{"compound": "amorphous SiO2 with 4.1 OH per nm²", "system": "(benzene)(1,3-cyclohexadiene)ruthenium adsorbed on a full inhibitor layer of bis(dimethylamino)dimethylsilane (bound by SiMe2(NMe2)2 + H* → SiC4H12N* + C2H7N; 2.1 per nm²), 1.45 nm² cell", "method": "HSE06-D3(BJ)//r²SCAN+rVV10", "remark": "not checked against measurements; one patch of a glass that a learned potential made; the slab has a lower form", "non-dissociative adsorption energy (negative if bound) [eV]": -0.79}
{"compound": "amorphous Si3N4 with 4.3 NH2 and 4.3 NH per nm²", "system": "tetrakis(tert-butoxo)hafnium adsorbed on a full inhibitor layer of acetylacetone (enol) (bound by Hacac + NH2* → C5H7O2* + NH3; 3.4 per nm²), less one molecule per cell,, 1.16 nm² cell", "method": "optB88-vdW//r²SCAN+rVV10", "remark": "not checked against measurements; crowded by its periodic images; one patch of a glass that a learned potential made; the slab has a lower form", "non-dissociative adsorption energy (negative if bound) [eV]": -1.73}
{"compound": "clean W(110)", "system": "bis(tert-butylimido)bis(dimethylamido)molybdenum adsorbed on a full inhibitor layer of (dimethylamino)trimethylsilane (bound by SiMe3(NMe2) → SiC5H14N* + ½ H2; 2.0 per nm²), slab cell with a surface area of 1.48 nm²", "method": "optB88-vdW//r²SCAN+rVV10", "remark": "not checked against measurements; its electronic state is in doubt", "non-dissociative adsorption energy (negative if bound) [eV]": -0.96}
{"compound": "bare Ru(0001)", "system": "acetylacetone (enol) adsorbed, 1.01 nm² cell", "method": "RPBE//r²SCAN+rVV10", "remark": "not checked against measurements", "non-dissociative adsorption energy (negative if bound) [eV]": 0.44}